## amorphous HfO2 on amorphous InGa3Zn2O8, Zn atom (bonded to 4 O at 1.88 to 2.13 Å; 2.2 Å from the defect's centre; 4.3 Å into the amorphous InGa3Zn2O8 from the interface) at an O vacancy (charge +2; 2.5 Å into the amorphous InGa3Zn2O8 from the interface) in a stack
HSE06 ΔSCF results
remark: atoms' shifts narrowly missed their lab check; one small model of the interface; includes a wider rearrangement of the stack
ΔE_B(Zn 2p) referenced to the average line position inside the a-InGa3Zn2O8 layer without the defect: 1.09 eV